First-principles data

HSE06 hybrid DFT gives Na2Ag2SnO4 [C2/m] a calculated E_g of 1.9 eV.

r²SCAN, from the Fermi surface gives ThIr3Si2 [P6/mmm] a direction-averaged plasma frequency of 5.90 eV.

r2SCAN meta-GGA predicts that ZnIr2Te2Se2 [I41md] has a density of 8.89 g/cm³, a signed distance to the hull of all other phases (positive above) of 86 meV atom⁻¹ and an E_coh per atom of 4.01 eV atom⁻¹.

r2SCAN meta-GGA predicts that gadolinium cobalt nickel boride (GdCo₂Ni₂B₄) [Pmmn] has a density of 8.21 g/cm³, an E_coh per atom of 5.69 eV atom⁻¹ and a N(E_F) of 0.432 per eV per atom.

HSE06 hybrid DFT predicts that H₂Si₂CO₃ [C2] has a calculated E_g of 7.3 eV.

DFT (PBE) predicts that the Hf-Pt-In compound Hf₂Pt₂In [P4/mbm] has a cell volume per atom of 20 Å³ per atom.

r2SCAN meta-GGA predicts that yttrium scandium cobalt germanide (YScCo₂Ge₄) [Pmma] has a density of 6.65 g/cm³, a signed distance to the hull of all other phases (positive above) of 53 meV atom⁻¹, an E_coh per atom of 4.66 eV atom⁻¹ and a N(E_F) of 0.43 per eV per atom.

r2SCAN meta-GGA predicts that the Ba-Rh-Pb compound BaRh₃Pb₂ [P6mm] (nonmagnetic calculation) has an E_f of -0.3 eV atom⁻¹.

r²SCAN+rVV10 predicts that Ta₇WBTe [Cmcm] has a calculated E_g of 0.0 eV.

HSE06 hybrid DFT predicts that TaBr₂F₂ [Cmce] has a calculated E_g of 1.7 eV.

r2SCAN meta-GGA gives TiMnGe [P-62m] (no spin) an E_f of -0.4 eV atom⁻¹.

r2SCAN meta-GGA gives BaFe₂SbO₆ [P2₁/m] a site magnetic moment (max.) of 3.70 μB, a spontaneous magnetization of 0.00 T and a magnetic energy difference ΔE = E_other − E_FM (lowest-energy other order) of -6 meV per magnetic atom.

vdW-DF3-opt2 predicts that BaCuScSe3 [Cmcm] has a net spin moment of 0.0 μB per atom.

r²SCAN+rVV10 predicts that Fe2Ga2S5 [R-3m] has a cell volume per atom of 19 Å³ per atom.

r2SCAN meta-GGA predicts that the Ba-Au-Sn compound BaAuSn [P6̄m2] has a net spin moment of 0.0 μB per atom.

DFT (PBE) predicts that ZrVW [P-4m2] has a density of 10.22 g/cm³, a signed distance to the hull of all other phases (positive above) of 20 meV atom⁻¹, an E_coh per atom of 6.72 eV atom⁻¹ and a N(E_F) of 1.22 per eV per atom.